First-principles data

- amorphous gallium zinc oxide with an atomic Ga:Zn ratio of 5:1, Ga atom (neighbours O at 1.87, 1.88 and 1.91 Å; nearest metal Zn at 2.96 Å; 1.92 Å from the defect) with the most spin in its sphere at an O vacancy holding one H (charge 0; as H on metal; the missing O was bonded to 2 Ga and 2 Zn; nearest metals Zn at 1.8 Å, Ga at 1.9 Å, Ga at 2.0 Å, Zn at 2.2 Å and Ga at 3.3 Å): r2SCAN meta-GGA (remark: not checked against measurements; a learned potential made the glass; it may ionize in a larger cell; this method's Ga and In couplings were 30 to 70% too small in two measured radicals; the isotropic part lacks core polarization; this form is never the stable one in HSE06) ⁶⁹Ga isotropic hyperfine coupling constant 3907 MHz, gallium-69 principal hyperfine value of least magnitude 3836 MHz, ⁶⁹Ga hyperfine coupling A$_{yy}$ (intermediate-magnitude principal value) 3837 MHz, ⁶⁹Ga hyperfine coupling A$_{zz}$ (largest-magnitude principal value) 4047 MHz
- amorphous indium gallium zinc oxide with an atomic ratio of In:Ga:Zn = 1:4:1, Ga atom (neighbours O at 1.88, 1.90 and 1.98 Å; H at 2.16 Å; nearest metal Ga at 2.64 Å; 1.57 Å from the defect) at an O vacancy with one H 2.2 Å away (charge 0; as H on metal; the missing O was bonded to 3 Ga; the metals nearest to the vacant site are Ga at 1.6 Å, Ga at 1.7 Å, Ga at 2.4 Å, Ga at 3.7 Å and Ga at 3.7 Å): HSE06 on r²SCAN geometries (remark: not checked against measurements; a learned potential made the glass; this method's Ga and In couplings were 30 to 70% too small in two measured radicals; the isotropic part lacks core polarization; this form is never the stable one in HSE06) ⁶⁹Ga isotropic hyperfine coupling constant 1658 MHz, gallium-69 principal hyperfine value of least magnitude 1608 MHz, ⁶⁹Ga hyperfine coupling A$_{yy}$ (intermediate-magnitude principal value) 1614 MHz, ⁶⁹Ga hyperfine coupling A$_{zz}$ (largest-magnitude principal value) 1753 MHz
- low-density a-InGaZnO$_4$ model with ρ = 4.75 g·cm⁻³, Ga atom (neighbours O at 1.79, 1.82, 1.83 and 1.85 Å; nearest metal Ga at 2.91 Å; 4.41 Å from the defect) at an O vacancy holding one H (charge 0; as H on metal; the missing O was bonded to 2 In and 1 Ga; nearest metals Ga at 1.8 Å, In at 2.3 Å, Zn at 2.9 Å, In at 3.0 Å and Ga at 3.1 Å): r2SCAN meta-GGA (remark: not checked against measurements; a learned potential made the glass; this method's Ga and In couplings were 30 to 70% too small in two measured radicals; the isotropic part lacks core polarization; this form is never the stable one in HSE06) ⁶⁹Ga isotropic hyperfine coupling constant 69.6 MHz, gallium-69 principal hyperfine value of least magnitude 65.5 MHz, ⁶⁹Ga hyperfine coupling A$_{yy}$ (intermediate-magnitude principal value) 65.9 MHz, ⁶⁹Ga hyperfine coupling A$_{zz}$ (largest-magnitude principal value) 77.4 MHz
- amorphous gallium zinc oxide with an atomic Ga:Zn ratio of 1:2, Ga atom (neighbours O at 1.83, 1.84, 1.89 and 1.91 Å; nearest metal Zn at 3.09 Å; 4.34 Å from the defect) at an O vacancy with one H 2.1 Å away (charge 0; as H on metal; the missing O was bonded to 1 Ga and 3 Zn; the metals nearest to the vacant site are Ga at 1.7 Å, Zn at 2.1 Å, Zn at 2.4 Å, Zn at 2.4 Å and Zn at 3.3 Å): LAK on r²SCAN geometries (remark: not checked against measurements; a learned potential made the glass; it may ionize in a larger cell; the isotropic part lacks core polarization; this form is never the stable one in HSE06) ⁶⁹Ga isotropic hyperfine coupling constant 119 MHz, gallium-69 principal hyperfine value of least magnitude 116 MHz, ⁶⁹Ga hyperfine coupling A$_{yy}$ (intermediate-magnitude principal value) 116 MHz, ⁶⁹Ga hyperfine coupling A$_{zz}$ (largest-magnitude principal value) 126 MHz